Within DFT (r2SCAN), a Si vacancy near the Al2O3/4H-SiC(0001) interface (0.8 Å into the 4H-SiC from interface 1, the Si face, (0001), of 4H-SiC against Al2O3, at a site bonded to 3 C + 1 O) (remark: one site in one model; the defect moves or rebonds away from this site; includes a wider rearrangement of the stack; a broken-symmetry spin state; the same calculation in HSE06 missed its lab check) is found to have a Hubbard U of the defect level, U_eff, with q = 0 as the middle charge state of -0.93 eV and a Hubbard U of the defect level, U_eff, with q = -1 as the middle charge state of 0.61 eV.

Within HISS, interstitial H near the interfaces of Hf0.5Zr0.5O2 over SiO2 on Si(001) (0.7 Å into the amorphous SiO2 from interface 1, the upper (001) face of Si against SiO2, bonded to 2 Si at charge +1, bonded to 1 Si at charge -1) (remark: one site in one model; its rebonding leaves an atom further out short of a bond; not converged with the cell's size; its depth differs with its charge; the same calculation in HSE06 missed its lab check) is found to have a Hubbard U of the defect level, U_eff, with q = 0 as the middle charge state of 0.11 eV.

O_i near the a-Al2O3/bixbyite In2O3(001) interface (2.7 Å into the amorphous Al2O3 from interface 2, bonded to 1 Al + 1 In + 1 O at charge +2, bonded to 2 Al + 2 In at charge -2) was studied in hybrid DFT (HSE06) (remark: one site in one model; the defect moves or rebonds away from this site; not converged with the cell's size; its depth differs with its charge; this method missed its lab check), where its Hubbard U of the defect level, U_eff, with q = 0 as the middle charge state equals 1.67 eV.

a near-interfacial H_i defect in the a-HfO2/single-layer WSe2 heterostructure (0.4 Å into the monolayer WSe2 from interface 2, bonded to 1 O at charge +1, bonded to 2 Hf at charge -1) was studied in r²SCAN+rVV10 (remark: one site in one model; its depth differs with its charge; the same calculation in HSE06 missed its lab check), where its Hubbard U of the defect level, U_eff, with q = 0 as the middle charge state equals -3.16 eV.

near-interfacial N_i defect in an a-HfO2/a-InGaZn4O7 stack (0.6 Å into the amorphous HfO2 from interface 2, bonded to 3 O at charge +5, bonded to 1 Hf + 1 In + 1 O + 1 Zn at charge -1) was studied in DFT (r2SCAN) (remark: one site in one model; includes a wider rearrangement of the stack; its depth differs with its charge; the same calculation in HSE06 missed its lab check), where its Hubbard U of the defect level, U_eff, with q = +1 as the middle charge state equals 0.13 eV.

interstitial O near the interface of HfO2 on Si(001) (0.6 Å into the Si from interface 2, the lower (001) face of Si against HfO2, bonded to 2 Si at charge 0, bonded to 1 Hf + 1 Si at charge -2) was studied in HISS (remark: one site in one model; includes a wider rearrangement of the stack; its rebonding leaves an atom further out short of a bond; the defect moves or rebonds away from this site; its depth differs with its charge; the same calculation in HSE06 missed its lab check), where its Hubbard U of the defect level, U_eff, with q = -1 as the middle charge state equals -0.46 eV.

Within DFT (r2SCAN), interstitial H near the interface of SiO2 on relaxed Si0.25Ge0.75(001) (5.7 Å into the amorphous SiO2 from interface 2, bonded to 1 O at charge +1, bonded to 1 Si at charge -1) (remark: one site in one model; its depth differs with its charge; the same calculation in HSE06 missed its lab check) is found to have a Hubbard U of the defect level, U_eff, with q = 0 as the middle charge state of -1.21 eV.

the W_Hf substitutional defect near the interface of amorphous HfO2 on 1L WS2 (2.8 Å into the amorphous HfO2 from interface 1, at a site bonded to 6 O) was studied in HISS (remark: one site in one model; not converged with the cell's size; the same calculation in HSE06 missed its lab check), where its Hubbard U of the defect level, U_eff, with q = +1 as the middle charge state equals 1.31 eV.

Within hybrid DFT (HSE06), interstitial O near the interface of monoclinic HfO2(001) on amorphous SiO2 (0.3 Å into the monoclinic HfO2 from interface 2, bonded to 2 Si at charge +2, bonded to 2 Si at charge -2) (remark: one site in one model; the defect moves or rebonds away from this site; this method missed its lab check) is found to have a Hubbard U of the defect level, U_eff, with q = -1 as the middle charge state of -0.64 eV.

Within TASK, W on Ga's site near the interface of amorphous HfO2 on amorphous InGa3Zn2O8 (0.9 Å into the amorphous InGa3Zn2O8 from interface 2, at a site bonded to 4 O) (remark: one site in one model; includes a wider rearrangement of the stack) is found to have a Hubbard U of the defect level, U_eff, with q = +1 as the middle charge state of -0.41 eV.

V_O defect in the interface region of Al2SiO5 on GaN(0001) (2.6 Å into the amorphous Al2SiO5 from interface 1, the Ga face, (0001), of GaN against Al2SiO5, at a site bonded to 2 Si) was studied in TASK (remark: one site in one model; a nearby site is lower; a lower state of another sort isn't counted; includes a wider rearrangement of the stack; not converged with the cell's size; a lower structure may be missing; the same calculation in HSE06 missed its lab check), where its Hubbard U of the defect level, U_eff, with q = +1 as the middle charge state equals -0.70 eV.

Within TASK, a near-interface interstitial H atom in the Al2O3-on-In0.5Ga0.5As(110) stack (0.2 Å into the amorphous Al2O3 from interface 2, the lower (110) face of In0.5Ga0.5As against Al2O3, bonded to 1 As at charge +1, bonded to 1 Al + 1 Ga at charge -1) (remark: one site in one model; includes a wider rearrangement of the stack; the H stays a proton, with its electrons on the stack's own atoms; the same calculation in HSE06 missed its lab check) is found to have a Hubbard U of the defect level, U_eff, with q = 0 as the middle charge state of -1.42 eV.

oxygen interstitial defect in amorphous In-Ga-Zn oxide of metal composition In:Ga:Zn = 2:1:1 (at a site where it rests at charge 0 as a peroxide ion, with O bonded to In at 2.25 Å, In at 2.34 Å, and O bonded to In at 2.23 Å, In at 2.29 Å, In at 2.30 Å) was studied in HSE06 (relaxed in HSE06) (remark: a learned potential made the glass; not checked against measurements, and a related check on crystals missed; one site in one model; includes a lasting rearrangement of the glass), where its defect correlation energy U_eff equals -0.90 eV.

Ga vacancy near the pseudomorphic Al0.25Ga0.75N/GaN(0001) interface (1.6 Å into the GaN from interface 2, the N face, (000-1), of GaN against Al0.25Ga0.75N, at a site bonded to 4 N) was studied in HISS (remark: one site in one model; the defect moves or rebonds away from this site; the same calculation in HSE06 missed its lab check), where its Hubbard U of the defect level, U_eff, with q = +3 as the middle charge state equals 1.16 eV.

Within DFT (r2SCAN), oxygen interstitial (O_i) in amorphous In-Ga oxide with In:Ga = 1:1 (at a site where it rests at charge 0 as a peroxide ion, with O bonded to Ga at 1.94 Å, In at 2.27 Å, and O bonded to Ga at 1.89 Å, Ga at 2.07 Å) (remark: a learned potential made the glass; not checked against measurements, and a related check on crystals missed; a single hole may be bound too weakly; one site in one model) is found to have a defect correlation energy U_eff of -0.63 eV.

Within HISS, V_O defect in the interface region of HfO2 on GaAs(110) (0.8 Å into the amorphous HfO2 from interface 1, the upper (110) face of GaAs against HfO2, at a site bonded to 1 Ga + 2 Hf) (remark: one site in one model; not converged with the cell's size; the same calculation in HSE06 missed its lab check) is found to have a Hubbard U of the defect level, U_eff, with q = 0 as the middle charge state of 1.55 eV and a Hubbard U of the defect level, U_eff, with q = -1 as the middle charge state of -0.20 eV.

the oxygen vacancy near the interface between Al2O3 and In-terminated InAs(001) (1.1 Å into the amorphous Al2O3 from interface 2, the lower cation-terminated (001) face of InAs against Al2O3, at a site bonded to 2 Al + 1 In) was studied in TASK (remark: one site in one model; not converged with the cell's size; a lower structure may be missing; the same calculation in HSE06 missed its lab check), where its Hubbard U of the defect level, U_eff, with q = +1 as the middle charge state equals -0.63 eV.

interstitial C near the interface between nitrided SiO2 and the (11-20) face of 4H-SiC (0.9 Å into the 4H-SiC from interface 2, bonded to 1 O at charge +2, bonded to 1 N + 3 Si at charge -2) was studied in DFT (r2SCAN) (remark: one site in one model; includes a wider rearrangement of the stack; the same calculation in HSE06 missed its lab check), where its Hubbard U of the defect level, U_eff, with q = -1 as the middle charge state equals 0.23 eV.

near-interfacial O_i defect in an a-SiO2/a-InGaZnO4 stack (4.7 Å into the amorphous InGaZnO4 from interface 1, bonded to 1 Ga + 1 In + 1 O at charge +2, bonded to 2 Ga + 2 In at charge -2) was studied in HISS (remark: one site in one model; the defect moves or rebonds away from this site; its depth differs with its charge; the same calculation in HSE06 missed its lab check), where its Hubbard U of the defect level, U_eff, with q = +1 as the middle charge state equals -0.34 eV.

Within TASK, near-interfacial H_i defect in an a-La2O3/a-SiO2 stack (3.1 Å into the amorphous La2O3 from interface 1, bonded to 1 La + 1 O at charge +1, bonded to 3 La at charge -1) (remark: one site in one model; the H stays a proton, with its electrons on the stack's own atoms; the same calculation in HSE06 missed its lab check) is found to have a Hubbard U of the defect level, U_eff, with q = 0 as the middle charge state of -2.25 eV.

Within hybrid DFT (HSE06), an O vacancy near the interface of HfO2 on SiO2 on Si(001) (3.6 Å into the amorphous HfO2 from interface 3, the second interface of SiO2 with HfO2, at a site bonded to 3 Hf) (remark: one site in one model; not converged with the cell's size; a lower structure may be missing; this method missed its lab check) is found to have a Hubbard U of the defect level, U_eff, with q = +1 as the middle charge state of -0.09 eV.

O_i near the interface between amorphous Al2O3 and β-Ga2O3(-201) (0.7 Å into the β-Ga2O3 from interface 1, bonded to 3 Ga at charge +1, bonded to 3 Ga at charge -2) was studied in hybrid DFT (HSE06) (remark: one site in one model; the defect moves or rebonds away from this site; its depth differs with its charge; this method missed its lab check), where its Hubbard U of the defect level, U_eff, with q = 0 as the middle charge state equals 2.55 eV.

Within HISS, a silicon monovacancy near the interface of Al2O3 with the (001) face of silicon (4.6 Å into the Si from interface 2, the lower (001) face of Si against Al2O3, at a site bonded to 4 Si) (remark: one site in one model; a nearby site is lower; a lower state of another sort isn't counted; the same calculation in HSE06 missed its lab check) is found to have a Hubbard U of the defect level, U_eff, with q = 0 as the middle charge state of 0.63 eV.

In substituting for P near the interface between Al2O3 and In-terminated InP(001) (7.8 Å into the InP from interface 2, the lower cation-terminated (001) face of InP against Al2O3, at a site bonded to 4 In) was studied in DFT (r2SCAN) (remark: one site in one model; the same calculation in HSE06 missed its lab check), where its Hubbard U of the defect level, U_eff, with q = +1 as the middle charge state equals 0.19 eV, its Hubbard U of the defect level, U_eff, with q = 0 as the middle charge state equals 0.34 eV and its Hubbard U of the defect level, U_eff, with q = -1 as the middle charge state equals 0.43 eV.